Simulation summary

Within r2SCAN, the (11-21) surface of Nb3IrAl2 [P6/mmm] is found to have a surface energy of 2.28 J/m2.